B₅N₄As (I4̄) by RPA@r²SCAN => E_form -0.56 eV/atom
ScGaSb2Te6 (R3m) by rSCAN (remark: doubtful: it includes the strain energy of another functional's geometry) => E_form -0.44 eV/atom
RhScAl2S6 (R-3) by GGA-PBEsol => E_form -1.11 eV/atom
Eu₂Rh₄AsP₃ (Amm2) by GGA-PBEsol => E_form -1.04 eV/atom
titanium vanadium tantalum oxide TiVTa₂O₈ (Imm2) by HSE => E_form -2.96 eV/atom
In₂Au₂Sn intermetallic (P3̄m1) by r²SCAN => E_form -0.16 eV/atom
scandium gallium nitride Sc₄Ga₂N (I4/mmm) by PET-MAD-S 1.6 (machine-learned potential) => E_form -1.02 eV/atom
Mg₂AuAg intermetallic (Fm3̄m) by RPA@r²SCAN => E_form -0.41 eV/atom